Calculated properties

| Formula | Symmetry | Case | Functional | Ionization potential (IP) [eV] |
|---|---|---|---|---|
| tetragonal beryllium diphosphide | P4_12_12, no. 92 | (001) surface, 12.7 Å film | LDA | 5.59 |